DFT results

[rev-vdW-DF2//r2SCAN+rVV10] α-cristobalite SiO2(101) with 4.9 single silanols per nm², reaction O-MoOCl3* + H2O → O-MoOCl2(OH)* + HCl (co-reactant's ligand exchange; following O-H* + MoOCl4 → O-MoOCl3* + HCl; the grafted Mo is bonded to one O of the surface), 1.63 nm² cell (remark: r2SCAN+rVV10 missed its lab check on barriers): activation barrier (from the adsorbed state) = 0.54 eV, transition-state energy (relative to the separated reactants) = -0.30 eV, reverse barrier (from the adsorbed products) = 0.03 eV, overall barrier (largest rise from any state to a later one, desorption included) = 1.03 eV
[rev-vdW-DF2//r2SCAN+rVV10] bare monoclinic ZrO2(-111), etch step SF6(g) → F (on 1 Zr) + F (on 2 Zr) + SF4 (on 1 Zr), where the SF4 is held only through its F, with no bond from its S to the surface (SF6 breaking its S-F bond), 1.33 nm² cell (remark: not checked against measurements; its electronic state is in doubt; the path was followed in a higher electronic state): activation barrier (from the adsorbed state) = 0.92 eV, transition-state energy (relative to the separated reactants) = 0.64 eV, reverse barrier = 0.85 eV, overall barrier (largest rise from any state to a later one) = 0.92 eV
[optB88-vdW//r2SCAN+rVV10] bare Cu(111), reaction AlMe3 → C3H8Al* + H* (by C-H scission; AlMe3 = trimethylaluminium), 0.88 nm² cell (remark: r2SCAN+rVV10 missed its lab check on barriers): activation barrier (from the adsorbed state) = 1.19 eV, transition-state energy (relative to the separated reactants) = 0.42 eV
[optB88-vdW//r2SCAN+rVV10] (2×1) oxygen-covered W(110) surface (½ ML in threefold sites), reaction MoF6 → MoF5* + F*, 1.13 nm² cell (remark: r2SCAN+rVV10 missed its lab check on barriers; includes a rearrangement of the surface): activation barrier (from the adsorbed state) = 0.11 eV